Crystal & Space group & Case & Functional & Result \\
\hline
CaInIrLa & Amm2, orthorhombic & - & AM05+SOC & density of states within about 0.2 eV of the Fermi level 0.625 states/eV per atom; mean Fermi velocity 3.500 10⁵ m/s \\
AlB$_{3}$N$_{4}$ & P$\bar{4}$3m, cubic & under uniaxial strain of -3% in the [111] direction & DFT-PBEsol & energy relative to the unstrained cell 13.96 meV/atom; uniaxial stress, positive in tension -21.32 GPa \\
Mg2HgZn2S5 & R3m & - & PET-OMat-S (machine-learned potential) & volume 22.6 Å³ per atom \\
Zr3MoCN3 & Amm2 & - & PET-MAD-S 1.6 (machine-learned potential) & shear modulus (Hill average) 133.6 GPa; Young's modulus (Hill average) 335.0 GPa; Poisson's ratio (Hill average) 0.254; longitudinal speed of sound in a polycrystal 7.381 km/s; transverse speed of sound in a polycrystal 4.238 km/s; elastic Debye temperature 615.2 K \\
B20 AlPt & - & under uniaxial strain of +2.4% in the [111] direction & MACE-MPA-0 (machine-learned potential) & volume 14.8 Å³ per atom \\
O$_{5}$Sb$_{2}$Si & Cmc2$_{1}$, orthorhombic & - & DFT-PBEsol & energy of formation -1.87 eV per atom \\
SnSiGe2 & Pm & +2% uniaxial strain along [010] & OFR2 & volume 24.8 Å³ per atom \\
CaO$_{2}$Sr & P4/mmm, tetragonal & - & DFT-HSE06 & volume 15.6 Å³ per atom \\
AgHfSc$_{4}$ & P4/mmm, tetragonal & - & DFT-PBEsol & volume 21.8 Å³ per atom \\
2H-VS2 & P63/mmc & - & rVV10 & volume 17.9 Å³ per atom \\
Al$_{5}$As$_{2}$N$_{2}$P & R3m, rhombohedral & at 4 GPa & DFT-r2SCAN & theoretical band gap 0.00 eV \\
Cd$_{4}$Se$_{3}$Te & P3m1, trigonal & - & DFT-PBEsol & energy of formation -0.51 eV per atom \\